Simulation summary

1. diiron silicide (Fe2Si) (space group P63/mmc), at 3 GPa: PBEsol density of states within about 0.2 eV of the Fermi energy 0.992 states/eV per atom, spin polarisation in the vicinity of the Fermi level -37.67 %, highest spin magnetic moment among all atomic sites 2.013 μB
2. TaWS4 (space group P-6m2), +1% biaxial strain in the (0001) plane: PBE density of states within about 0.2 eV of the Fermi energy 0.392 states/eV per atom